Calculations on the (001) surface of ZnO in Pnma (10.4 Å film) with DFT (LDA) yield an EA of 4.68 eV. Experiment gives ZnO (P63mc) an electron affinity of 4.35 eV (approximate).
With DFT (LDA), we obtain for the (0 1 0) surface of orthorhombic indium aluminum sulfide (InAlS₂) in No. 46 (9.0 Å slab) an EA of 3.16 eV.
With HISS, we obtain for a sheet of Sb2Te3 in P-3m1 (2 layers) an EA of 4.19 eV.
With HISS, we obtain for the (0 0 1) surface of cubic As1 Co1 Te1 in No. 198 (14.8 Å slab) an EA of 4.33 eV.